DFT results

According to optB88-vdW//rev-vdW-DF2, the reaction Al(CH3)2Cl* → Al(CH3)Cl* + CH3* on Al/Ir-terminated IrAl(110) precovered with 9.8 F per nm² (A = 1.02 nm²) (remark: the same calculation in rev-vdW-DF2 missed its lab check on clean surfaces' barriers; the layer has a lower arrangement that the search missed; the barrier may be too high, as the path starts above the reactants' lowest state; the saddle has no imaginary mode on a rigid slab; the surface itself rearranges; the layer rearranges into a higher form than its reference, and a lower one may exist; the search may have missed a lower arrangement of the layer; may include a further rebuilding of the surface; an earlier saddle may be higher; further bonds break past the saddle) has an ETS − E(gas-phase reactant) of -1.96 eV.